* InGaZnO4 (space group P2/m, #10), Zn_Ga–Ga_Zn, Ga and Zn ordered in rows, charge 0, atom: Ga with 5 O at 1.86 to 2.09 Å, part of the defect: r2SCAN ΔSCF (remark: such values missed their lab check, which had only other elements) Ga 2p XPS chemical shift relative to the defect-free host 0.13 eV, Ga 2p initial-state CLS vs. defect-free bulk 0.12 eV, core-hole screening component of the gallium 2p XPS chemical shift vs. the defect-free crystal 0.01 eV